When the recoil ejection of N from the surface of clean Cu(111) surface after addition of 13.7 N/nm² (outermost N atom with 4 N-Cu bonds to the surface, 6.271 eV recoil along the outward surface normal, 0.66 nm² cell, 0 K, single trajectory) is calculated with r2SCAN molecular dynamics (remark: may be off, as the trajectory didn't conserve energy well), the maximum restoring force F_max on N is 3.88 eV/Å, the N height change z − z0 at the peak restoring force is 0.71 Å, the exit angle relative to the surface normal as the nitrogen breaks free is 25 °, the lateral translational energy of N upon detachment from the surface is 0.07 eV, the instantaneous kinetic energy of the substrate atoms as the N breaks clear is 0.49 eV and the maximum atomic displacement in the slab as the N atom clears the surface is 0.46 Å.